First-principles data

O in an interstitial position in nickel monoaluminide (NiAl) (Pm-3m) (most stable site without zero-point energy, O next to 2 Al and 2 Ni, O taken from O2 gas) was studied in DFT (r2SCAN) (remark: not checked against measurements), where its E_sol (no ZPE) equals -0.55 eV.

One nitrogen atom captured by a single vacancy in copper (Cu) (Fm-3m) (N adjacent to 5 Cu, relative to the vacancy-free host and N₂ gas) was studied in DFT (r2SCAN) (remark: not checked against measurements), where its E_sol (no ZPE) equals 2.76 eV and its heat of solution with zero-point correction equals 2.77 eV.

Within HSE06 on r2SCAN geometries, an excess Ga atom in non-crystalline SiO₂ (charge state 0, ground-state site in each structural model, averaged over models) (remark: not checked against measurements; a learned potential made the glass) is found to have a solution energy referenced to the isolated Ga atom of -0.04 eV.

One bromine atom captured by a single vacancy in ruthenium metal (Ru) (P6₃/mmc) (relative to the vacancy-free host, Br adjacent to 12 Ru, HBr as Br source and H₂ as by-product) was studied in DFT (r2SCAN) (remark: not checked against measurements), where its E_sol (no ZPE) equals 4.61 eV and its heat of solution with zero-point correction equals 4.60 eV.